Simulation summary

* AlN(10-10), with one NH2 on each top Al and one H on each top N, band of the C-C stretch of CH3 bonded to C (mixed with the N-C stretch of CH2 bonded to C and N; rock of CH3 bonded to C; the lower in wavenumber of 2 such; 3 modes per cell) at the reacting site after the step N-H* + Hf(NEtMe)4 → N-Hf(NEtMe)3* + HNEtMe, 0.9 nm² cell: r2SCAN+rVV10 (remark: not checked against measurements; noisy force constants; the product may have lower forms) integrated IR absorption intensity per cell, polarised along the surface normal 2.5 km/mol
* antipolar o-Hf$_{0.25}$Zr$_{0.75}$O$_{2}$ (Pbca) with 6.25% Ca cation substitution compensated by 3.12% vacancies on the O sublattice, 0 GPa, Zr$_{23}$Hf$_{7}$Ca$_{2}$O$_{62}$ quasirandom supercell, single configuration: HSE06 on r2SCAN+rVV10 geometries (remark: not checked against measurements) total energy difference with respect to the polar Pca2_1 polymorph -10.9 meV per formula unit
* gaseous BHMe2, name: dimethylborane: binary-encounter-Bethe (BEB) theory on G0W0 levels//ωB97X-D3(BJ) (remark: not checked against measurements) incident electron energy at maximum ionization cross section 71 eV
* diffusion of the pair of substitutional S and a vacancy on Al sites along the coincidence interface of Al-terminated θ-CuAl2(001) with TiN(001), matched at 1:4 surface cells, rotated by 0°, TiN strained by 0.3% and 0.3%: DFT-r2SCAN (remark: this method missed its lab check; an idealized interface) segregation energy referenced to the identical defect in bulk CuAl$_{2}$ (negative values favor segregation) -0.80 eV
* VN (P-6m2), dissolved Ca, rich limits set by the pure elements or spontaneous vacancies, ignoring other compounds: RPBE on r2SCAN geometries (remark: the same calculation in r2SCAN missed its lab check; a structure wasn't relaxed in its final electronic state; this route is in doubt) equilibrium activation energy for diffusion by the V vacancy mechanism, relative to its most stable site (V-rich limit) 5.70 eV, activation energy for V-vacancy-mediated diffusion at equilibrium under N-rich conditions, referenced to the most stable site 3.75 eV
* non-crystalline In$_{2}$O$_{3}$, O atom (bonded to 4 In; to 3 In without the defect; 3.82 Å from the defect) at interstitial H (charge -1; as a hydroxyl; nearest metals In at 2.5 Å, In at 2.6 Å, In at 2.8 Å, In at 2.9 Å and In at 3.3 Å): LAK on r2SCAN geometries (remark: such values missed their lab check; a learned potential made the glass; it may ionize in a larger cell; metals trap two of the electrons, and in HSE06 such forms are almost never as stable as charge +1) C_Q (e²qQ/h) of ¹⁷O 2.68 MHz
* gas-phase dissociative ionization e⁻ + Nb(iPr)F4 → Nb(iPr)F3⁺ + F + 2 e⁻: B2GP-PLYP-D3(BJ)//ωB97X-D3(BJ) (remark: not checked against measurements) thermochemical threshold at 0 K 12.49 eV
* InP(111)A-2×2, otherwise clean, reaction Cl* + H* → HCl(g) (recombinative desorption) at two bonded surface atoms (In-Cl and P-H), lateral cell area of 1.80 nm²: r2SCAN+rVV10 (remark: not checked against measurements) energy of reaction to the separated products 1.46 eV, reaction energy to the adsorbed products, before desorption 1.09 eV, desorption energy of the volatile product 0.37 eV
* rock salt GaN with Ca on 25% of the cation sites and Sn on 25% of the cation sites, stress-free, one quasi-random Ga24Ca12Sn12N48 cell: r2SCAN+rVV10 (remark: not checked against measurements) lattice constant a 4.536 angstrom
* the aqueous cleavage of the Si-Si bond of Si(OH)3-SiH2SiH3 (a cluster model of silicon) by HF, 3 further explicit waters, etchant at 1 mol/L, associative path: LC-ωPBE-D3(BJ)/SMD//B3LYP-D4 (remark: this method missed its lab check; the change with temperature is unreliable) log10 of the pseudo-first-order Eyring rate constant per bond in s⁻¹ at 80 °C and 1 mol/L etchant -1.2
* an O vacancy holding one H in amorphous In-Ga-Mg oxide (In:Ga:Mg = 1:1:1), mean over sites, Fermi level at the conduction band minimum, against ½O2 and ½H2: DFT-HSE06 (remark: a learned potential made the glass; not checked against measurements) energy of formation for charge state +1 3.62 eV
* exit-channel complex of the gas-phase PtHCl(CO)$_{2}$ + AlH$_{3}$ → PtH$_{2}$(CO)$_{2}$ + AlH$_{2}$Cl ligand exchange, 2S+1 = 1: ωB97X-D3(BJ) r(Al–Cl) for the bond made in the reaction 2.11 angstrom, MBO(Al–Cl) for the bond formed during the reaction 1.13